Calculated properties

Formula; Space group; Theory; Theoretical E_g [eV]; observed
BaEuZr2O6; P4/mmm; HSE06 hybrid DFT; 2.4; -
PaMnSi2; Pnma; r2SCAN+rVV10; 0.0; -
YSb3S6; P21/m; DD-RSH-CAM with spin-orbit coupling; 1.6; -
Hg2NpO4; P-1; HSE06 hybrid DFT; 2.1; -
rock-salt ScN; Fm-3m; r2SCANh; 0.9; band gap 0.9 eV
Be2Si2As3P; C2; DD-r2SCANH with spin-orbit coupling; 1.7; -
Sc4AuGa3; P4/mmm; r2SCAN+rVV10; 0.0; -
YMgGe; P-62m; DFT-LDA; 0.0; -